Simulation summary

Cu3Al14S24 [Cm] by HSE06 -> size of the largest magnetic moment inside any sulfur atomic sphere 0.34 Bohr magnetons, size of the largest magnetic moment inside any copper atomic sphere 0.26 Bohr magnetons
tetragonal FeCo₁₆NiS₁₆ [P4/mmm, tetragonal] by HSE06 -> size of the largest magnetic moment inside any cobalt atomic sphere 2.03 Bohr magnetons, size of the largest magnetic moment inside any nickel atomic sphere 1.37 Bohr magnetons, size of the largest magnetic moment inside any iron atomic sphere 0.27 Bohr magnetons, size of the largest magnetic moment inside any sulfur atomic sphere 0.18 Bohr magnetons
orthorhombic Al₄Mn₂Si₅O₁₈ [Cccm, orthorhombic] by HSE06 -> size of the largest magnetic moment inside any manganese atomic sphere 4.32 Bohr magnetons
orthorhombic FeCoLiO₄ [Imma, orthorhombic] by HSE06 -> size of the largest magnetic moment inside any iron atomic sphere 1.89 Bohr magnetons
K2NaCrO4 [I-4] by HSE06 -> size of the largest magnetic moment inside any chromium atomic sphere 0.78 Bohr magnetons
monoclinic MoAlBa₂O₆ [C2/m, monoclinic] by HSE06 -> size of the largest magnetic moment inside any molybdenum atomic sphere 0.54 Bohr magnetons
rhombohedral In₃MnNa₃O₈ [R3̄m, rhombohedral] by HSE06 -> size of the largest magnetic moment inside any manganese atomic sphere 2.77 Bohr magnetons
monoclinic Ni(HSeO₃)₂·4H₂O [C2/c, monoclinic] by HSE06 -> size of the largest magnetic moment inside any nickel atomic sphere 1.74 Bohr magnetons
KTiSnCl6 [C2/c] by HSE06 -> size of the largest magnetic moment inside any titanium atomic sphere 0.83 Bohr magnetons
monoclinic SrLaO₄ [Cm, monoclinic] by HSE06 -> size of the largest magnetic moment inside any oxygen atomic sphere 0.32 Bohr magnetons
monoclinic U₄PbO₁₂ [C2/m, monoclinic] by HSE06 -> size of the largest magnetic moment inside any uranium atomic sphere 0.88 Bohr magnetons
cubic SrFeCmHfO₆ [F4̄3m, cubic] by HSE06 -> magnitude of the largest Cm magnetic moment within an atomic sphere 6.80 Bohr magnetons, size of the largest magnetic moment inside any iron atomic sphere 4.03 Bohr magnetons
orthorhombic CoLiRb₂F₆ [Immm, orthorhombic] by HSE06 -> size of the largest magnetic moment inside any cobalt atomic sphere 3.22 Bohr magnetons, size of the largest magnetic moment inside any fluorine atomic sphere 0.11 Bohr magnetons
cubic MoKRb₂F₆ [Fm3̄m, cubic] by HSE06 -> size of the largest magnetic moment inside any molybdenum atomic sphere 1.73 Bohr magnetons
monoclinic MnSO₄·4H₂O [P2₁/c, monoclinic] by HSE06 -> size of the largest magnetic moment inside any manganese atomic sphere 4.29 Bohr magnetons
monoclinic MnCaCsBr₅ [C2/c, monoclinic] by HSE06 -> size of the largest magnetic moment inside any manganese atomic sphere 4.45 Bohr magnetons
triclinic W₃V₅O₂₀ [P1̄, triclinic] by HSE06 -> size of the largest magnetic moment inside any vanadium atomic sphere 0.70 Bohr magnetons, size of the largest magnetic moment inside any oxygen atomic sphere 0.11 Bohr magnetons
orthorhombic NiPbSr₂O₅ [Cmc2₁, orthorhombic] by HSE06 -> size of the largest magnetic moment inside any nickel atomic sphere 1.64 Bohr magnetons
monoclinic CuVO₇Se₂ [P2₁/c, monoclinic] by HSE06 -> size of the largest magnetic moment inside any copper atomic sphere 0.76 Bohr magnetons, size of the largest magnetic moment inside any vanadium atomic sphere 0.71 Bohr magnetons, size of the largest magnetic moment inside any oxygen atomic sphere 0.11 Bohr magnetons
monoclinic FeNa₂Cl₂F₄ [C2/m, monoclinic] by HSE06 -> size of the largest magnetic moment inside any iron atomic sphere 4.04 Bohr magnetons, size of the largest magnetic moment inside any chlorine atomic sphere 0.47 Bohr magnetons, size of the largest magnetic moment inside any fluorine atomic sphere 0.11 Bohr magnetons
triclinic PaNiHgSe₃ [P1̄, triclinic] by HSE06 -> size of the largest magnetic moment inside any nickel atomic sphere 0.95 Bohr magnetons
monoclinic UKCl₅ [C2/c, monoclinic] by HSE06 -> size of the largest magnetic moment inside any uranium atomic sphere 1.86 Bohr magnetons
triclinic SnFeTl₂Cl₆ [P1̄, triclinic] by HSE06 -> size of the largest magnetic moment inside any iron atomic sphere 3.58 Bohr magnetons
orthorhombic FeBa₃F₉ [Pnma, orthorhombic] by HSE06 -> size of the largest magnetic moment inside any iron atomic sphere 4.08 Bohr magnetons, size of the largest magnetic moment inside any fluorine atomic sphere 0.11 Bohr magnetons